When monoclinic TiNi2Pt2 (No. 10) (1 + 1 superlattice) is calculated with r2SCAN+rVV10, the density of states within about 0.4 eV of the Fermi level is 1.006 states/eV per atom, the spin polarisation near the Fermi level is -36.13 % and the largest spin moment on one atom is 0.921 μB.
When trigonal HfRh2AsP (No. 164) (2 + 2 superlattice) is calculated with r2SCAN, the density of states within about 0.4 eV of the Fermi level is 0.478 states/eV per atom.
We ran WC on Ir2SnGe (P-6m2) (1 + 1 superlattice) and found that its density of states within about 0.4 eV of the Fermi level is 0.371 states/eV per atom and its highest zone-centre vibration of the computed cell is 191.9 cm⁻¹.
We ran r2SCAN on AgSbTe (Pnma) and found that its density of states within about 0.4 eV of the Fermi level is 0.120 states/eV per atom.
When beta-MoGe2 (I4/mmm) is calculated with LDA, the density of states within about 0.4 eV of the Fermi level is 0.256 states/eV per atom.
We ran rSCAN on tetragonal ordered Cr2Al0.5Ga0.5 (No. 123) (1 + 1 superlattice) and found that its density of states within about 0.4 eV of the Fermi level is 0.856 states/eV per atom, its spin polarisation near the Fermi level is -2.60 % and its largest spin moment on one atom is 0.477 μB.
When tetragonal Y4CdPdAg2 (No. 129) (2 + 2 superlattice) is calculated with HSE06, the density of states within about 0.4 eV of the Fermi level is 0.497 states/eV per atom.
We ran r2SCAN on rhombohedral CuGeAsTe (No. 160) and found that its density of states within about 0.4 eV of the Fermi level is 0.274 states/eV per atom.